When cyclo[CCHCHCHCHCH]* + O* → cyclo[CCCHCHCHCH]* + OH* on Ru(10-15) is calculated with rev-vdW-DF2 (remark: not checked against measurements), the reaction energy at infinite separation of the adsorbed species is 0.44 eV.